compound  space group  case  theory  remark  result
CaZn2O3  Immm  -  DFT-LDA  -  m_h* (harmonic average over directions) 1.091 m0; shear modulus (VRH average) 65.31 GPa; modulus of elasticity (Hill average) 172.0 GPa; Hill-averaged Poisson ratio 0.316; polycrystalline longitudinal elastic wave velocity v_l 6.641 km s⁻¹
Ni2PdCoSi4  Pm  -  DFT (PBEsol)  -  density of states N(E) averaged over approximately E_F ± 0.2 eV 0.260 states/eV per atom
ordered Mg0.4Hg0.6S  I-4m2  -  PET-MAD-S 1.6 (machine-learned potential)  -  volume per atom 24.7 A^3/atom
CuPt7  Fm-3m  -  DFT (PBEsol)  -  E_f -0.08 eV per atom
VNbO5  P4/nmm  +2% axial strain in the [001] direction  hybrid DFT (HSE06)  -  calculated VBM–CBM gap 3.07 eV
ZrSnSe4  C2/m  -  r²SCAN+rVV10  -  reflectance R at λ = 589 nm 30.72 %; n(589 nm) 2.988; imaginary refractive index (589 nm) 1.162; n(193 nm) 1.777; imaginary refractive index (193 nm) 2.480
NiO  R-3m  +1.5% uniaxial strain along [1-100]  DFT (r2SCAN)  -  magnetic moment per atom 0.00 Bohr magnetons per atom
MoClI3  P6_3mc  constrained to the HfClI3 lattice  HSE06+D3  -  max. atomic spin moment m_s 1.633 μB
C2H8IN  C2/m  at 3 gigapascals  r²SCAN+D3(BJ)  doubtful  average electron effective mass 0.68 m0
AuW  Pm-3m  -  DFT-LDA  -  density of states N(E) averaged over approximately E_F ± 0.2 eV 1.289 states/eV per atom; average band velocity magnitude at E_F 3.765 10⁵ m/s
Lu6TeO12  R-3  -  DFT (PBEsol)  -  elastic modulus C13 99.83 GPa; elastic modulus C33 274.1 GPa; elastic modulus C44 83.92 GPa; Hill-averaged Poisson ratio 0.295; polycrystalline longitudinal elastic wave velocity v_l 5.288 km s⁻¹; transverse sound velocity v_t of the polycrystalline aggregate 2.853 km s⁻¹
HfSnZn2O6  R3  -  SevenNet-l3i5 (machine-learned potential)  -  elastic modulus C44 65.77 GPa; Hill-averaged Poisson ratio 0.313; polycrystalline longitudinal elastic wave velocity v_l 5.904 km s⁻¹; transverse sound velocity v_t of the polycrystalline aggregate 3.079 km s⁻¹; Debye temperature derived from elastic moduli 450.2 K
In3AgAs2Te2  P-4m2  -  DFT (r2SCAN)  -  volume per atom 31.2 A^3/atom
Zr2ReS2Se4  P3m1  -  TASK  -  calculated VBM–CBM gap 0.00 eV
SrB2PtO6  R-3  ε_biax = -3.6% in the (0001) plane  mBJ  -  average electron effective mass 2.11 m0
In2CaPo4  I422  -  DFT (r2SCAN)  -  m_h* (harmonic average over directions) 0.170 m0